compound, symmetry, theory, result
Sn2(CN2)3, R-3c, DFT (r2SCAN), density 3.40 g/cm³; energy above competing phases 283 meV/atom; cohesive energy 5.01 eV/atom
ZrSnSe4, Cmc21, rev-vdW-DF2, calculated least direct gap 0.38 eV